Calculated properties

transition-state theory on rev-vdW-DF2//r²SCAN+rVV10 (no better than guessing on published processes) gives the initial uptake of Mo(CO)6 after the inhibitor CF3COOH (100 Pa; a full layer wherever it stays) on pair of bare Mo(110) and, as its reference, amorphous SiO2 with 4.1 OH/nm² (precursor at 10 Pa) (remark: this method missed its lab check on sticking probabilities; first steps on ideal surfaces, not a film's selectivity; one patch of a glass that a learned potential made; the limits are for a further step that takes 1 s or no time; the slab has a lower form; this approach missed its lab check on selectivity; uptake on Mo(110) is rough) a lower bound on log10(r_uptake on Mo(110) / r_uptake on SiO2) at 150 °C of -9.9, a lower bound on log10(r_uptake on Mo(110) / r_uptake on SiO2) at 250 °C of -10.8, a lower bound on log10(r_uptake on Mo(110) / r_uptake on SiO2) at 350 °C of -11.5, a log10(uptake rate on Mo(110) / uptake rate on SiO2) at 150 °C, upper limit of -6.0, a log10(uptake rate on Mo(110) / uptake rate on SiO2) at 250 °C, upper limit of -5.5 and a log10(uptake rate on Mo(110) / uptake rate on SiO2) at 350 °C, upper limit of -5.1.